Simulation summary

Compound	Space group	Case	Functional	Calculated band-gap energy [eV]	measured
BaCu2Si	Pmmn	-	HSEsol+SOC	0.00	-
ZrTe2	C2/m	(010) surface, 7.7 Å film	HSE	0.00	-
(001) MgZrSb surface	I4/mmm	22.1 Å film	rev-vdW-DF2	0.00	-
ScZr3In3	-	(0001) film, about 12 Å thick (on the ordered crystal's own axes), with Cd for the outermost In	HISS	0.00	-
(11-20) Sc4Ir2Si surface	R-3m	11.3 Å film	GGA-PBEsol	0.00	-
(110) AuCu surface	Pm-3m	6.5 Å film	rev-vdW-DF2	0.00	-
(100) ordered ZnSe0.2Te0.8 surface	I-4m2	8.5 Å film	r²SCAN	2.08	-
(10-11) ilmenite-type magnesium titanate surface	-	16.7 Å film	HSE	5.16	bulk MgTiO3 (R-3): band gap 3.7 eV (298 K)